Computed values

1. amorphous InGaZnO4 cooled from the melt at 3 K/ps, In atom (neighbours O at 2.05, 2.09, 2.18, 2.24 and 2.25 Å; nearest metal In at 3.13 Å; 2.4 Å from the defect) at an O vacancy (charge +1; the missing O was bonded to 2 In and 1 Ga; nearest metals Ga at 1.7 Å, In at 1.9 Å, In at 2.4 Å, Zn at 3.2 Å and Zn at 3.3 Å): DFT (r2SCAN) (remark: not checked against measurements; a learned potential made the glass; this method's Ga and In couplings were 30 to 70% too small in two measured radicals; the isotropic part lacks core polarization; this form is never the stable one in HSE06) ¹¹⁵In isotropic hyperfine coupling constant -20.8 MHz, smallest-magnitude principal value of the ¹¹⁵In hyperfine tensor -18.9 MHz, intermediate-magnitude principal value of the ¹¹⁵In hyperfine tensor -21.3 MHz, principal value of A(¹¹⁵In) with the largest magnitude -22.0 MHz
2. gaseous VCl3(NH2): PBE0-D3(BJ) total dipole moment 3.06 D, HOMO level -7.70 eV, theoretical ε_LUMO − ε_HOMO 3.80 eV, ZPE 76.7 kJ/mol, standard entropy S° at 298 K 386 J/(mol K), calculated harmonic wavenumber of the strongest IR absorption band 537 cm^-1
3. all-amorphous Al2O3-on-InGaZnO4 stack, In atom (bonded to 6 O at 2.09 to 2.37 Å; 4.6 Å into the amorphous InGaZnO4 from the interface) in a stack: PBEsol ΔSCF on HSE06 geometries (remark: atoms' shifts narrowly missed their lab check; one small model of the interface) In 3d chemical shift from the average binding energy in the bulk-like region of the amorphous InGaZnO4 0.17 eV, initial-state (IS) term of the In 3d core-level shift (CLS) with the mean line inside the amorphous InGaZnO4 taken as zero 0.22 eV, final-state screening component of the In 3d XPS shift from the mean line in the bulk-like region of the amorphous InGaZnO4 -0.05 eV
4. gas-phase dissociation HfCpH → HfCp + H: PBE0-D3(BJ)//ωB97X-D3(BJ) (remark: not checked against measurements; a ground state's spin is unsure; a structure keeps a stray imaginary mode) ΔE_diss(0 K) 3.01 eV